Crystal	Symmetry	Theory	Shear modulus [GPa]	E-modulus [GPa]
orthorhombic PdSn	Pnma, no. 62	r²SCAN	40	106.4
Zn2VO4	Imma	r²SCAN	61	166
tetragonal B₂BeRh₅Sc₂	P4/mbm, no. 127	r²SCAN	98	254
hexagonal Mo₄O₃Zr₉	P6₃/mmc, no. 194	r²SCAN	72	189
elpasolite Cs2KInF6	Fm-3m	r²SCAN	18	47
hexagonal BaGaGe	P6₃/mmc, no. 194	r²SCAN	37	87
rhombohedral BBa₂BrN₂	R3̄m, no. 166	r²SCAN	11	30
SrO2	I4/mmm	r2SCAN+rVV10	52	130